Calculated properties

cubic PbH4 (lead hydride) (I-43m) by MACE-MPA-0+D3(BJ) (machine-learned potential) => ΔHf 0.42 eV per atom
orthorhombic PbLa2O4 (lead lanthanum oxide) (Cmcm) by SevenNet-l3i5 (machine-learned potential) => ΔHf -2.64 eV per atom
KZn2I5 (C2) by DFT (PBEsol) => ΔHf -0.96 eV per atom
monoclinic CoMoSe4 (cobalt molybdenum selenide) (P2/c) by hybrid DFT (HSE06) => ΔHf -0.26 eV per atom
orthorhombic TiWB2 (titanium tungsten boride) (Amm2) by DFT (PBEsol) => ΔHf -0.84 eV per atom
tetragonal HfPt2NiGe2 (hafnium platinum nickel germanide) (P-4m2) by DFT-LDA (remark: doubtful: it includes the strain energy of another functional's geometry) => ΔHf -0.47 eV per atom
tetragonal Sr2HfPt4Ga3 intermetallic (P-4m2) by mBEEF (remark: doubtful: it includes the strain energy of another functional's geometry) => ΔHf -0.97 eV per atom
orthorhombic Ca3SiO (Imma) by GAM => ΔHf -1.04 eV per atom
Ba2InBi5 (I4mm) by hybrid DFT (HSE06) => ΔHf -0.51 eV per atom
tetragonal In4GeTe3 (I4/mmm) by MACE-MPA-0 (machine-learned potential) => ΔHf -0.17 eV per atom
rhombohedral SnHg2ZnTe4 (tin mercury zinc telluride) (R3m) by DFT (r2SCAN) => ΔHf -0.20 eV per atom
BeFe2Si (Fm-3m) by DFT-LDA (remark: doubtful: it includes the strain energy of another functional's geometry) => ΔHf -0.54 eV per atom
rhombohedral Au2AgSn4 intermetallic (R-3m) by AM05 (remark: doubtful: it includes the strain energy of another functional's geometry) => ΔHf -0.06 eV per atom
orthorhombic Ru2Co3PtAl2 intermetallic (Pmmm) by DFT (PBEsol) (remark: doubtful: it relaxed to a cell whose proportions differ from the given one's by over 8%) => ΔHf -0.22 eV per atom
orthorhombic Mn3P (manganese phosphide) (Cmcm) by MACE-MPA-0 (machine-learned potential) (remark: not the ground state) => ΔHf -0.39 eV per atom
cubic Fe4Ir8In3Ga intermetallic (Pm-3m) by MACE-MPA-0 (machine-learned potential) => ΔHf -0.01 eV per atom